DFT results

Formula  Space group  Case  Method  Remark  Minimum optical phonon frequency ω_min at the Γ point (imaginary modes negative) [1/cm]
Ti₄GaSn  P6̄m2  (112̄0) plane strained biaxially by -1.5%  DFT-PBEsol  -  83.59
CaNiSe₂  Cmcm  -  DFT-HSE06  -  -120.0
In₃AlP₃As  Amm2  (010) plane strained biaxially by -1.2%  DFT-PBEsol  -  47.57
Au₂HgGeTeSSe₂  P1  -  DFT-r2SCAN  doubtful: it relaxed to a cell whose proportions differ from the given one's by over 8%  18.08